ordered Sn₀.₅Ge₀.₅O₂ (Cmmm, No. 65) by DFT (PBEsol) → a 6.451 angstrom, lattice parameter b 6.562 angstrom, cell parameter along the c axis 3.060 angstrom
Sn₂PtS₂Se₄ (Cm, No. 8), chlorine incorporated on the sulfur sublattice (Cl_S) (next to 2 Pt and 1 Sn), 1 in 6 by PBE+D3(BJ) → a 12.99 angstrom, lattice parameter b 3.783 angstrom, cell parameter along the c axis 8.505 angstrom, mean dopant-site bond length (CN = 3) 2.675 angstrom, relative variation of the volume per atom -0.113 %
GePtS₂Se₂, iodine incorporated on the selenium sublattice (I_Se) in a sheet, 1 in 12 by DFT (PBEsol) → a 3.539 angstrom, lattice parameter b 6.155 angstrom, vertical height h between the lowest and highest atoms 3.375 angstrom, mean dopant-site bond length (CN = 3) 2.817 angstrom, change in the in-plane area per atom 0.302 %
ordered PdGe₀.₅Si₀.₅ (Pmn2₁, No. 31) by DFT (r2SCAN) → a 3.465 angstrom, lattice parameter b 5.746 angstrom, cell parameter along the c axis 6.214 angstrom